binary-encounter-Bethe (BEB) theory on Hartree-Fock orbitals with an ωB97M-V threshold predicts that gaseous Ga(CF3)2 (name: bis(trifluoromethyl)gallium) (remark: this method missed its lab check) has a maximum total electron-impact ionization cross section of 10.9 Å².
rev-vdW-DF2 gives subsurface interstitial N under the Al/Ir-terminated IrAl(110) surface (the most weakly bound atom of an adsorbed layer of 5.9 N atoms/nm² (3 per cell), with the others left on the surface, most stable site up to 2.15 Å deep) (remark: this method missed its lab check on pure metals; the layer reconstructs the surface, and other reconstructions may be lower; reference state: metastable, as a structure with two adatoms bonded lies lower) a relative energy vs. surface N of 1.09 eV.